DFT results

Task: estimate the HSE06 on r²SCAN geometries result for a Ga atom (bonded to 5 O; 3.79 Å from the defect) at an O vacancy (charge +2; the missing O was bonded to 3 Ga; nearest metals Ga at 2.2 Å, Ga at 2.4 Å, Ga at 2.7 Å, Ga at 3.4 Å and Ga at 3.5 Å) in Ga2O3 in the amorphous phase (remark: such values missed their lab check; a learned potential made the glass).
Answer: ⁷¹Ga quadrupolar coupling constant C_Q 18.9 MHz

Q: What does rev-vdW-DF2//r²SCAN+rVV10 give for the reaction O-WF5* + GeH4 → O-WHF4* + GeH3F (ligand swap with a co-reactant; following O-H* + WF6 → O-WF5* + HF; the grafted W is bonded to one O of the surface) on silanol-terminated SiO2(101) in the α-cristobalite structure, αOH = 4.9 OH/nm² (single silanols only) (1.63 nm² cell) (remark: not checked against measurements)?
A: The precursor-state adsorption energy before reaction (negative = bound) is -0.23 eV, the E(separated products) − E(separated reactants) is 1.26 eV, the energy of the separated products relative to the separated reactants, at the best site found is 1.23 eV, the reaction energy from separated reactants to adsorbed products, before desorption is 0.66 eV and the ΔE_des of the gaseous product is 0.60 eV.

Q: What does harmonic transition-state theory on optB88-vdW//rev-vdW-DF2 give for the elementary step TaCl2* + * → TaCl* + Cl* on Al3Ta(110) with Al termination (remark: the same calculation in rev-vdW-DF2 missed its lab check on barriers)?
A: The 200 °C forward rate constant, log10(k/s⁻¹) is 5.5, the 300 °C forward rate constant, log10(k/s⁻¹) is 6.7, the 400 °C forward rate constant, log10(k/s⁻¹) is 7.5 and the log10(k_rev/s⁻¹) at 300 °C, per site at unit coverages is 10.4.

Q: What does rev-vdW-DF2//r²SCAN+rVV10 give for the reaction Y* + NbCl5(g) → [1 Nb in Y's place, with 2 Cl adsorbed]* + YCl3(g) at a top Y atom (originally bonded to 5 O) on adsorbate-free Y2O3(111) (bixbyite) (1.94 nm² cell) (remark: not checked against measurements)?
A: The ΔE_conv is -4.30 eV.

Q: What does ωB97M-V with measured sublimation enthalpies give for the reaction Ru(MeCp)2(g) + 24 H2O(g) → Ru(s) + 12 CO2(g) + 31 H2(g) (remark: this method missed its lab check)?
A: The ΔH_298K for the reaction is 10.09 eV.

Task: estimate the DFT-r2SCAN result for F at the C position paired with N at the C position in 4H-carborundum in P63mc (in its lowest form at each charge) (remark: not checked against measurements).
Answer: relaxation volume for q = -1, EF at the VBM 6.3 Å^3, relaxation volume at charge -1, Fermi level at the bottom of the conduction band 5.9 Å^3, biaxial strain coefficient of the formation energy ((001) plane, tensile strain positive) in charge state -1, Fermi energy at the valence-band maximum -14 meV/%, strain derivative of the defect formation energy for uniaxial stress along [100] (tensile strain positive), charge state -1, EF at the VBM, minimum over defect orientations -27 meV/% and max. dE_f/dε over orientations (uniaxial stress ∥ [100], tensile ε > 0, q = -1, EF = E_VBM) 24 meV/%

Task: estimate the DFT-PBEsol result for polar o-HfO2 with 6.25% of the cations replaced by Ti ((111) film at +2% biaxial strain, one quasi-random Hf30Ti2O64 cell, uniform polarization reversal through the tetragonal structure) (remark: the same calculation in r2SCAN+rVV10 missed its lab check; the tetragonal structure is distorted; real films switch at far lower fields).
Answer: intrinsic coercive field from the maximum slope of the switching path, forward 10.9 MV/cm and intrinsic coercive field from the maximum slope of the switching path, backward 17.2 MV/cm

Q: What does r²SCAN+rVV10 give for MoCl5 adsorbed on Ir(111), with a quarter layer of O in fcc hollows (2×2) (coverage 0.98 per nm², intact) (remark: at best metastable, as a reacted form is lower in r2SCAN+rVV10; a bond of the surface opens)?
A: The sum of the net atomic Bader charges over the adsorbate is -0.02 e, the work function change upon adsorption is 0.67 eV and the adsorbate spin magnetic moment from Hirshfeld partitioning (absolute value) is 0.84 μB.

Q: What does transition-state theory on r²SCAN+rVV10 give for the reaction O-H* + W(NtBu)2(NMe2)2 → O-W(NtBu)2(NMe2)* + HNMe2 (first ligand exchange) on hydroxyl-terminated α-Al2O3(0001), 15.3 bridging OH per nm² (1.37 nm² cell) (remark: this method missed its lab check on barriers; a lower path may exist)?
A: The log10[k(100 °C)/s⁻¹], starting from the adsorbed state is 2.6, the log10[k(200 °C)/s⁻¹], starting from the adsorbed state is 4.5, the log10[k(300 °C)/s⁻¹], starting from the adsorbed state is 5.7 and the log10[k(400 °C)/s⁻¹], starting from the adsorbed state is 6.5.

Q: What does HSE06 ΔSCF on r²SCAN+rVV10 geometries give for a C atom (bonded to 2 H, C and Al; C-C 1.53 Å, C-Al 1.99 Å; one of 2 alike) of intact adsorbed AlEt3 on clean Si(100)-p(2×2) surface with asymmetric dimers (coverage 0.85 per nm²) (remark: not checked against measurements; at best metastable, as a reacted form is lower)?
A: The core-level shift (CLS) of C 1s relative to carbon bonded to 2 H, one C and one Al in the free AlEt3 molecule is -1.50 eV.

Q: What does rev-vdW-DF2//r²SCAN+rVV10 give for bare anatase TiO2(101) after chlorine-for-oxygen substitution (0.9 O nm⁻² replaced, Cl:O exchange ratio 2:1) (1.16 nm² cell)?
A: The vacuum level shift relative to the unmodified surface, referenced to the electrostatic potential deep in the slab is 0.41 eV.

Task: estimate the LAK ΔSCF on r²SCAN geometries result for a Ga atom (neighbours O at 1.81, 1.83, 1.87 and 1.88 Å; nearest metal Zn at 3.01 Å) in melt-quenched amorphous InGaZnO4 (quench rate 3 K/ps) (defect-free, quenched sample 1) (remark: not checked against measurements; a learned potential made the glass).
Answer: Ga 2p core-level binding energy shift relative to the Ga average in the defect-free film -0.30 eV